When rhombohedral disilicon trioxide (R3̄, No. 148) is calculated with r2SCAN+rVV10, the exfoliation energy is 12.9 meV/Å². We ran DFT (r2SCAN) on hexagonal PbPt₂Sn (P6̄m2, No. 187) and found that its magnetic moment is 0.00 μB/atom. We ran r2SCAN+rVV10 on a trigonal ordered Ge₀.₃₇₅Si₀.₆₂₅(101̄1) slab (P3̄m1, No. 164) and found that its γ_surf is 1.37 J m⁻². We ran DFT (r2SCAN) on a tetragonal Co₅Fe₄(110) slab (I4/mmm, No. 139) and found that its workfunction is 4.86 eV.